Computed values

| crystal | symmetry | system | method | remark | result |
|---|---|---|---|---|---|
| AuNiSn | #139 | - | r²SCAN | - | mass density 11.97 g/cm³; average distance from each atom to its closest neighbor 2.678 Å; lattice parameter a 4.071 Å; c lattice constant 12.53 Å; average nearest-neighbor distance at the 12-coordinate Ni site 2.751 Å |
| CoFe5Rh2 | #123 | - | GGA-PBEsol | - | mass density 9.308 g/cm³; average distance from each atom to its closest neighbor 2.491 Å; lattice parameter a 5.789 Å; c lattice constant 5.791 Å |
| CsGeO6Cl | P312 | +0.8% uniaxial strain along [11-20] | r²SCAN | - | volume per atom 14.8 A^3/atom |
| Li5OP | #123 | - | GGA-PBEsol | - | volume per atom 11.0 A^3/atom |
| Rb3KNa2Li2Te4 | Fmm2 | - | GGA-PBEsol | - | volume per atom 33.6 A^3/atom |
| GaCl3 (gallium chloride) | #2 | P = 8 GPa | DSH | - | calculated Eg 5.78 eV |
| Au2MnSn | #225 | +1.5% uniaxial deformation along [111] | DFT-LDA | - | mL (most magnetic element) 0.003 Bohr magnetons; strain energy 0.805 meV per atom; uniaxial normal stress (compression negative) 1.041 GPa |
| wurtzite-stannite copper zinc tin sulphide | - | - | BLYP | - | calculated Eg 0.35 eV |
| HfZr2PdNi3As4 | Pm | - | SevenNet-l3i5 (machine-learned potential) | - | volume per atom 16.8 A^3/atom |
| Ru2Si3Zr | #139 | - | vdW-DF-cx | - | average DOS within approximately ±0.4 eV of the Fermi level 0.685 states/eV per atom |
| AgPd2Sn | #123 | - | GGA-PBEsol | - | C13 145.2 GPa; C33 181.5 GPa; C44 66.13 GPa; Poisson's ratio (Voigt–Reuss–Hill average) 0.380; isotropic aggregate VP 4.294 km s⁻¹; shear sound speed (polycrystalline) 1.892 km s⁻¹ |
| C2TaTi3Tl2 | #156 | - | HSE | without LO-TO splitting | maximum zone-center phonon frequency (no LO-TO splitting) 660 1/cm |